Calculated properties

amorphous Ga-Zn oxide (Ga:Zn = 5:1), O atom (bonded to 2 Ga and 1 Zn; 2.73 Å from the defect) at an O vacancy holding two H (charge +2; as one H on metal and a hydroxyl; the missing O was bonded to 3 Ga; nearest metals Ga at 1.8 Å, Ga at 1.8 Å, Ga at 2.5 Å, Ga at 3.3 Å and Ga at 3.4 Å) / r2SCAN (remark: such values missed their lab check; a learned potential made the glass) / quadrupole coupling C_Q of ¹⁷O 5.69 MHz / field-gradient asymmetry η 0.32
Ru [P6₃/mmc, No. 194], Cu_Ru-C_i pair, 96-site supercell, pair separation 4.48 Å, 1 common host neighbor, C coordinated by 6 Ru / PBEsol on rescaled r²SCAN geometries (remark: not checked against measurements) / binding energy (positive if they attract) 0.049 eV